DFT results

Calculations on acetylacetone (enol) adsorbed on amorphous SiO2 with 2.1 OSiMe3 and 2.1 OH per nm² (not dissociated, surface concentration 0.69E14 cm-2) with r²SCAN+rVV10 (remark: not checked against measurements; one small patch, and a learned potential made the glass; the surface is metastable, as it has a lower form; at best metastable, as a reacted form is lower in r2SCAN+rVV10) yield an adsorption energy (negative if bound) of -0.74 eV.

Calculations on H₂/α-Al₂O₃(0001) (clean surface) (not dissociated, surface concentration 0.73E14 cm-2) with ωB97M-V//r²SCAN+rVV10 yield an adsorption energy (negative if bound) of -0.21 eV.

Calculations on MoOI2 adsorbed on Mo(110) precovered with 10.7 O per nm² (1.12 nm² cell) with optB88-vdW//rev-vdW-DF2 (remark: the same calculation in rev-vdW-DF2 missed its lab check on clean surfaces; the layer rearranges into a higher form than its reference, and a lower one may exist; an adsorbed state may be short-lived; the layer has a lower arrangement that the search missed) yield an adsorption energy (negative if bound) of -3.79 eV and a change in adsorption energy from the clean surface (positive if weaker) of 2.33 eV.

With RPBE-D3//r²SCAN+rVV10, we obtain for acetylacetone (enol) adsorbed on Si(100)-(2×1), with one F on each dimer atom (not dissociated, surface concentration 0.85E14 cm-2) (remark: not checked against measurements) an adsorption energy (negative if bound) of -0.46 eV.

With ωB97M-V//r²SCAN+rVV10, we obtain for atomic O adsorbed on GaN(10-10), with one NH2 on each top Ga and one H on each top N (coverage 1.01 per nm²) (remark: not checked against measurements; at best metastable, as a reacted form is lower in r2SCAN+rVV10) an adsorption energy (negative if bound) of -2.65 eV and an adsorption energy (against half a free O2 molecule) of 0.02 eV.

Calculations on MeOH adsorbed on hydroxylated anatase TiO2(001), with 4.7 terminal OH per nm² (not dissociated, surface concentration 0.78E14 cm-2) with ωB97M-V//r²SCAN+rVV10 (remark: not checked against measurements; the real surface's reconstruction is left out) yield an adsorption energy (negative if bound) of -0.74 eV.

Calculations on SnCl₄ on an unpassivated Ge(100) wafer surface, p(2×2) with buckled dimers (not dissociated, surface concentration 0.78E14 cm-2) with rev-vdW-DF2//r²SCAN+rVV10 (remark: the same calculation in r2SCAN+rVV10 missed its lab check; partly dissociated, with a bond stretched by over 18%; the gap nearly closes, so it's sensitive to the cell and method; at best metastable, as a reacted form is lower in r2SCAN+rVV10) yield an adsorption energy (negative if bound) of -3.17 eV.

With RPA@PBEsol//r²SCAN+rVV10, we obtain for AlMe2Cl adsorbed on a free monolayer of WS2 (not dissociated, surface concentration 0.72E14 cm-2) (remark: not checked against measurements; counts from the monomer, though the vapour can be largely dimers) an adsorption energy (negative if bound) of -0.43 eV.

Calculations on Mo(CO)₆ adsorbed on OH-terminated amorphous HfO₂ (6.7 OH nm⁻²) (not dissociated, surface concentration 0.84E14 cm-2) with RPBE-D3//r²SCAN+rVV10 (remark: not checked against measurements; one small patch, and a learned potential made the glass) yield an adsorption energy (negative if bound) of -0.73 eV.

Calculations on Zn(iPr-amd)(C2H5) adsorbed on Co(0001) (iPr-amd: N,N'-diisopropylacetamidinate) with rev-vdW-DF2 (remark: this method missed its lab check) yield an adsorption energy (negative if bound) of -2.22 eV and a formation energy (against Zn(s), CH4(g), NH3(g) and H2(g)) of 6.53 eV.

Calculations on Al(CH3)Br2 adsorbed on Al-terminated γ-TiAl(110) with RPBE//rev-vdW-DF2 (remark: the same calculation in rev-vdW-DF2 missed its lab check; some starts fell apart, so it may be short-lived) yield an adsorption energy (negative if bound) of -0.99 eV and a formation energy (against Al(s), HBr(g), CH4(g) and H2(g)) of -2.41 eV.

Calculations on CoCp2 adsorbed on bare Ru(0001) (not dissociated, surface concentration 0.99E14 cm-2) with rev-vdW-DF2 (remark: the same calculation in r2SCAN+rVV10 missed its lab check) yield an adsorption energy (negative if bound) of -1.71 eV.